DFT results

zinc-blende ZnSe (space group F-43m), In on Zn's site next to interstitial H, charge 0, C3v symmetry
functional: PBEsol at r2SCAN's lattice
bond length H-In (at the defect, 64-site cell, one k-point): 1.818 Å